Calculated properties

Task: estimate the DFT-LDA result for Dy-substituted polar orthorhombic HfO2 with Dy on 6.25% of cation sites and 1.56% of the O sites vacant to compensate it (fully relaxed, single Hf30Dy2O63 SQS) (remark: not checked against measurements).
Answer: Hill bulk modulus 229 GPa and Hill shear modulus 110 GPa

Task: estimate the hybrid DFT (HSE06) result for Sb-substituted polar orthorhombic Hf0.5Zr0.5O2 with Sb on 18.8% of cation sites and 4.69% of the O sites vacant to compensate it (fully relaxed, single Hf13Zr13Sb6O61 SQS) (remark: not checked against measurements; uncertain, as one strain is very soft).
Answer: Hill bulk modulus 126 GPa and Hill shear modulus 72 GPa

Task: estimate the hybrid DFT (HSE06) result for HfO2 (Pca2₁) doped with Ti at 12.5% of the cation sublattice (fully relaxed, single Hf28Ti4O64 SQS) (remark: not checked against measurements).
Answer: Hill bulk modulus 137 GPa and Hill shear modulus 99 GPa

Q: What does DFT-LDA give for V-substituted orthorhombic Pca2_1 ZrO2 (V on 12.5% of cation sites) compensated by vacancies on 3.12% of cation sites (fully relaxed, single Zr27V4O64 SQS) (remark: not checked against measurements; uncertain, as one strain is very soft)?
A: The Hill bulk modulus is 179 GPa and the Hill shear modulus is 77 GPa.

Q: What does r2SCAN+rVV10 give for monoclinic (P21/c) HfO2 with Lu on 3.12% of the cation sites and Nb on 3.12% of the cation sites (stress-free, one quasi-random Hf30LuNbO64 cell) (remark: not checked against measurements)?
A: The Hill bulk modulus is 187 GPa and the Hill shear modulus is 103 GPa.

Q: What does r2SCAN+rVV10 give for monoclinic ZrO2 (space group P21/c) with 12.5% Ce on the cation sublattice, the dopants stacked plane by plane in adjacent cation planes perpendicular to the c axis of the polar phase (σ = 0, Zr28Ce4O64 supercell) (remark: not checked against measurements)?
A: The Hill bulk modulus is 144 GPa and the Hill shear modulus is 83 GPa.

Q: What does DFT (r2SCAN) give for polar orthorhombic (Pca21) HfO2 with Y on 3.12% of the cation sites and Nb on 3.12% of the cation sites (stress-free, one quasi-random Hf30YNbO64 cell) (remark: not checked against measurements)?
A: The Hill bulk modulus is 215 GPa and the Hill shear modulus is 115 GPa.

Q: What does r2SCAN+rVV10 give for monoclinic P21/c HfO2 with 3.12% cation-site Ni doping and 1.56% of O sites vacant for charge compensation (fully relaxed, single Hf31NiO63 SQS) (remark: not checked against measurements)?
A: The Hill bulk modulus is 195 GPa and the Hill shear modulus is 99 GPa.

Task: estimate the r2SCAN+rVV10 result for monoclinic P21/c HfO2 with 12.5% cation-site Eu doping and 3.12% of O sites vacant for charge compensation (fully relaxed, single Hf28Eu4O62 SQS) (remark: not checked against measurements).
Answer: Hill bulk modulus 188 GPa and Hill shear modulus 91 GPa

Task: estimate the DFT (r2SCAN) result for Sr-substituted polar orthorhombic HfO2 with Sr on 3.12% of cation sites and 1.56% of the O sites vacant to compensate it (fully relaxed, single Hf31SrO63 SQS) (remark: not checked against measurements).
Answer: Hill bulk modulus 210 GPa and Hill shear modulus 110 GPa

Q: What does DFT (PBEsol) give for ZrO2 in the polar orthorhombic Pca2_1 structure with Al replacing 6.25% and Ge replacing 3.12% of the cations, charge-balanced by vacancies on 1.56% of the O sites (fully relaxed, single Zr29Al2GeO63 SQS) (remark: not checked against measurements; the polar phase is strongly distorted)?
A: The Hill bulk modulus is 188 GPa and the Hill shear modulus is 70 GPa.

Q: What does r2SCAN+rVV10 give for Hf0.5Zr0.5O2:Sc,F (P21/c monoclinic) with 6.25% cation-site Sc and 3.12% anion-site F (fully relaxed, single Hf15Zr15Sc2O62F2 SQS) (remark: not checked against measurements)?
A: The Hill bulk modulus is 186 GPa and the Hill shear modulus is 96 GPa.

Q: What does r2SCAN+rVV10 give for monoclinic (P21/c) ZrO2 with Ta on 12.5% of the cation sites and N on 6.25% of the anion sites (stress-free, one quasi-random Zr28Ta4O60N4 cell) (remark: not checked against measurements)?
A: The Hill bulk modulus is 198 GPa and the Hill shear modulus is 96 GPa.

Q: What does r2SCAN+rVV10 give for tetragonal (P42/nmc) ZrO2 doped with Ta on 12.5% of the cation sites and charge-compensating vacancies on 3.12% of the cation sites (fully relaxed, single Zr27Ta4O64 SQS) (remark: not checked against measurements; the tetragonal cell is distorted, and is tetragonal only on average)?
A: The Hill bulk modulus is 190 GPa and the Hill shear modulus is 59 GPa.

Q: What does r2SCAN+rVV10 give for Hf0.5Zr0.5O2 in the polar orthorhombic Pca2_1 structure with Al replacing 6.25% and Ge replacing 3.12% of the cations, charge-balanced by vacancies on 1.56% of the O sites (fully relaxed, single Zr15Hf14Al2GeO63 SQS) (remark: not checked against measurements; uncertain, as one strain is very soft)?
A: The Hill bulk modulus is 194 GPa and the Hill shear modulus is 84 GPa.

Q: What does DFT (PBEsol) give for Sm-substituted polar orthorhombic ZrO2 with Sm on 6.25% of cation sites and 1.56% of the O sites vacant to compensate it (fully relaxed, single Zr30Sm2O63 SQS) (remark: not checked against measurements)?
A: The Hill bulk modulus is 199 GPa and the Hill shear modulus is 93 GPa.

Task: estimate the r2SCAN+rVV10 result for La,Al-codoped m-Hf0.5Zr0.5O2 (P21/c), 6.25% La and 6.25% Al per cation site, compensating V_O on 3.12% of O sites (fully relaxed, single Hf14Zr14La2Al2O62 SQS) (remark: not checked against measurements).
Answer: Hill bulk modulus 173 GPa and Hill shear modulus 84 GPa

Q: What does r2SCAN+rVV10 give for the tetragonal polymorph of ZrO2 (P42/nmc) with 12.5% of its cations replaced by Ge so that one cation plane normal to the polar phase's a axis is filled before the adjacent one is started (σ = 0, Zr28Ge4O64 supercell) (remark: not checked against measurements; the tetragonal cell is distorted, and is tetragonal only on average)?
A: The Hill bulk modulus is 203 GPa and the Hill shear modulus is 72 GPa.

Q: What does DFT (r2SCAN) give for polar orthorhombic (Pca21) HfO2 with Al on 12.5% of the cation sites and compensating vacancies on 3.12% of the O sites, with the dopants filling adjacent cation planes in turn, normal to the polar phase's a axis (stress-free, Hf28Al4O62 cell) (remark: not checked against measurements; the polar phase is strongly distorted; uncertain, as one strain is very soft)?
A: The Hill bulk modulus is 160 GPa and the Hill shear modulus is 82 GPa.

Task: estimate the r2SCAN+rVV10 result for Sc-doped, O-deficient Pca2_1 HfO2 with Sc on 6.25% of cation sites and O vacancies on 1.56% (charge-compensating) plus 3.12% (uncompensated) of the O sites (fully relaxed, single Hf30Sc2O61 SQS) (remark: not checked against measurements).
Answer: Hill bulk modulus 216 GPa and Hill shear modulus 109 GPa

Q: What does r2SCAN+rVV10 give for ZrO2:Nb,N (P21/c monoclinic) with 6.25% cation-site Nb and 3.12% anion-site N (fully relaxed, single Zr30Nb2O62N2 SQS) (remark: not checked against measurements)?
A: The Hill bulk modulus is 180 GPa and the Hill shear modulus is 93 GPa.

Task: estimate the DFT (r2SCAN) result for Ca-substituted polar orthorhombic Hf0.25Zr0.75O2 with Ca on 3.12% of cation sites and 1.56% of the O sites vacant to compensate it (fully relaxed, single Zr24Hf7CaO63 SQS) (remark: not checked against measurements).
Answer: Hill bulk modulus 204 GPa and Hill shear modulus 102 GPa

Q: What does r2SCAN+rVV10 give for monoclinic (P21/c) Hf0.5Zr0.5O2 with Gd on 3.12% of the cation sites and F on 1.56% of the anion sites (stress-free, one quasi-random Zr16Hf15GdO63F cell) (remark: not checked against measurements)?
A: The Hill bulk modulus is 177 GPa and the Hill shear modulus is 96 GPa.

Q: What does r2SCAN+rVV10 give for Co-substituted polar orthorhombic HfO2 with Co on 6.25% of cation sites and 3.12% of the O sites vacant to compensate it (fully relaxed, single Hf30Co2O62 SQS) (remark: not checked against measurements)?
A: The Hill bulk modulus is 212 GPa and the Hill shear modulus is 105 GPa.